According to r²SCAN+rVV10, SiMe2(NMe2)2 adsorbed on fluorinated rutile SnO2(110), with 4.7 terminal F and 4.7 bridging F per nm² (coverage 0.78 per nm², intact) (remark: not checked against measurements; the gap nearly closes, so it's sensitive to the cell and method; depends on the slab's thickness) has an adsorbate binding energy E_b (more negative = stronger binding) of -1.63 eV.
According to r²SCAN+rVV10, the reaction SiH2Cl2(g) → SiH2Cl* + Cl* (dissociative adsorption; SiH2Cl goes to the Ga atom and Cl to the N atom) at two top atoms that face each other across a trough (bare Ga and bare N) on GaN(10-10) surface without adsorbates (lateral cell area of 1.32 nm²) (remark: this method missed its lab check on barriers; a lower path may exist) has a transition-state energy relative to the adsorbed state of 2.76 eV, a relative energy of the transition state (zero = separated reactants) of 2.01 eV, a reverse activation barrier E_a(rev) of 0.95 eV and an overall kinetic barrier (largest cumulative energy climb between any state and a later one) of 2.76 eV.
According to LC-ωPBE-D3(BJ)/SMD//B3LYP-D4, Ge-Ge bond cleavage in GeH2(GeH3)-GeH3 (a cluster model of germanium) by OH⁻ in aqueous solution (microsolvated by 6 additional H2O, c(etchant) = 1 mol/L, direct path without an adduct) (remark: this method missed its lab check; ωB97M-V's barriers for Ge and SiGe are far above those from measured etch rates) has an activation free energy at 25 °C (largest rise from the reactants or any earlier minimum) of 117.0 kJ/mol and a log10 of the Eyring rate constant per bond (s⁻¹) at 25 °C and 1 M etchant of -7.7.
At the HSE06 on r²SCAN geometries level, an O atom (bonded to 2 In and 2 Zn; 3.54 Å from the defect) at an O vacancy with one H 2.2 Å away (charge -1; as H on metal; the missing O was bonded to 3 In and 1 Ga; the metals nearest to the vacant site are Ga at 1.6 Å, In at 2.2 Å, In at 2.5 Å, In at 2.5 Å and Ga at 3.4 Å) in amorphous 2:1:2 indium-gallium-zinc oxide (remark: such values missed their lab check; a learned potential made the glass; it may ionize in a larger cell; metals trap two of the electrons, and in HSE06 such forms are almost never as stable as charge +1; the sign means little, as η is near 1) shows a C_Q(¹⁷O) of -2.37 MHz.
At the HSE06 on r²SCAN+rVV10 geometries level, zb-AlN:Sr,Ge with Sr on 16.7% and Ge on 16.7% of cation sites (fully relaxed Al32Sr8Ge8N48 supercell, one special quasi-random structure) (remark: this method missed its lab check) shows a calculated band-gap energy (counting any defect levels) of 2.48 eV.
According to GGA-PBEsol, the band of the O-H stretch of hydrogen-bonded OH bonded to Si (the lower in wavenumber of 2 such; one mode per cell) at the reacting site after the step O-Hf(C5H5)(NMe2)2* → O-HfH(C5H5)(NMe2)* + MeN=CH2 (earlier: HfCp(NMe2)3 binds at O-H and loses NMe2 as HNMe2) on α-cristobalite SiO2(101) with 4.9 single silanols per nm² (1.6 nm² cell) (remark: such values missed their lab check in r2SCAN+rVV10; the product may have lower forms) has a vibrational frequency in the harmonic approximation of 3248 1/cm.
According to r²SCAN+rVV10, the etch step (*N)2(*NH)SiH + HF(g) + NH3(g) → (*N)2(*NH)SiF + H2(g) + NH3(g) (HF replacing H, with NH3 as the proton's relay) on β-Si3N4(0001) with 6.0 Si-H and 6.0 NH per nm² (1.50 nm² slab model) has a length of the newly formed Si–F bond in the product of 1.61 Å.
According to binary-encounter-Bethe (BEB) theory on G0W0 levels//ωB97X-D3(BJ), gaseous AgCl(C2H4) (name: chloro(ethylene)silver) (remark: not checked against measurements) has a total electron impact ionisation cross-section at 70 eV of 14.8 Å², a total electron impact ionisation cross-section at 100 eV of 14.5 Å², a total electron impact ionisation cross-section at 200 eV of 11.7 Å², a total electron impact ionisation cross-section at 500 eV of 6.99 Å² and a total electron impact ionisation cross-section at 1000 eV of 4.27 Å².
At the r²SCAN+rVV10 level, Zr(NMe2)4 adsorbed on bare wurtzite ZnO(10-10) (coverage 0.54 per nm², intact) shows a total Bader charge summed over the adsorbate atoms, net of nuclear charge of 0.28 e and an adsorbate-induced shift of the vacuum level of -0.84 eV.
At the ωB97M-V//ωB97X-D3(BJ) level, the reactant-side complex in the gas-phase protolytic ligand exchange RhCl(PF3)2 + (CH3)3CNH2 → Rh((CH3)3CNH)(PF3)2 + HCl (calculated as a singlet) (remark: not checked against measurements) shows an enthalpy minus the summed enthalpies of the isolated reactants, all at 298 K of -169.3 kJ/mol.
According to r²SCAN+rVV10, the etch step (*Ge)GeF3 → *GeF + GeF2(g) (GeF2 leaving) on Ge(111) with a monolayer of H (one on each outermost Ge atom) (1.25 nm² slab model) (remark: this method missed its lab check on desorption) has a ΔE for the reaction giving separated products of 1.21 eV.
At the r²SCAN level, a Bi substitutional on Si (Bi_Si) in ZrSi2 (space group Cmcm) (most favorable crystallographically distinct site) shows a q_Bader(Bi) of -0.42 e, an atomic magnetic moment of bismuth of 0 Bohr magnetons, a relaxation volume ΔV_rel of 14.1 Å³, a nearest Bi–Si separation of 2.78 Å and a nearest Bi–Zr separation of 2.91 Å.